Calculated properties

- gaseous GaOBr, name: bromooxogallium: binary-encounter-Bethe (BEB) theory on Hartree-Fock orbitals with an ωB97M-V threshold (remark: this method missed its lab check) maximum of the total ionization cross section σ_ion(E) for electron collisions 8.16 Å²